DFT results

compound	case	theory	remark	result
amorphous-phase InGaZnO4	H atom (neighbours In at 2.06 Å (which has 5 O), In at 2.08 Å (5 O); nearest O at 2.32 and 2.48 Å) at interstitial H (charge -1; as H on metal; nearest metals In at 2.1 Å, In at 2.1 Å, Zn at 2.7 Å, Ga at 2.7 Å and In at 2.7 Å)	r²SCAN	such values missed their lab check, which had only other elements; a learned potential made the glass; usually not the lowest form at this charge	C_Q (e²qQ/h) of ²H 0.024 MHz; EFG asymmetry parameter η 0.59
surface-hydroxylated m-HfO2(-111) (2.3 OH_t and 2.3 OH_br per nm²)	surface O atom (bonded to H and Hf, and to Zr of the adsorbate; level with the adsorbate-free surface's top heavy atom) beside intact adsorbed Zr(NMe2)4, coverage 0.76 × 10¹⁴ cm⁻²	r²SCAN+rVV10	at best metastable, as a reacted form is lower	oxygen–hydrogen bond length 0.96 angstrom; oxygen–hafnium bond length 2.12 angstrom; oxygen–zirconium bond distance to the adsorbate 2.17 angstrom
amorphous SiO2 (densified)	one CO2 molecule, at the transition state in the bottleneck of one simulation cell, within a ring of 8 Si and 8 O, centered 2.11 Å from the nearest atom of the unperturbed glass, shortest contact C···O 2.43 Å	r²SCAN+rVV10	the glass is a bond-switching model; a lower path may be missing	net charge of the molecule from Bader analysis -0.06 e; internuclear distance of the longest bond in the molecule 1.168 angstrom; maximum host-atom displacement 0.79 angstrom; glass deformation energy E_def 1.33 eV
Mo (110), bare	MoOCl4 adsorbed on a full inhibitor layer of trimethoxy(propyl)silane (bound by Si(nPr)(OMe)3 → SiC5H13O2* + CH2O* + ½ H2; 2.0 per nm²), lateral cell area: 1.54 nm²	transition-state theory on r²SCAN+rVV10	not checked against measurements; with estimated vibrations	activation energy for molecular desorption from the Arrhenius equation at 400 °C 3.93 eV; log10 of the pre-exponential factor for molecular desorption in s⁻¹ at 400 °C 17.6; decadic logarithm of the molecular desorption rate constant in s⁻¹ at 250 °C -20.4; decadic logarithm of the molecular desorption rate constant in s⁻¹ at 400 °C -11.9; decadic logarithm of the molecular desorption rate constant in s⁻¹ at 550 °C -6.5
Ru(0001) with an adatom	reaction Ru* + Hhfac(g) → Ru(hfac)* + 0.5 H2(g) at the added Ru atom (originally bonded to 3 Ru), lateral cell area of 1.57 nm²	rev-vdW-DF2//r²SCAN+rVV10	not checked against measurements; its electronic state is in doubt	reaction energy of the ligand uptake step -1.68 eV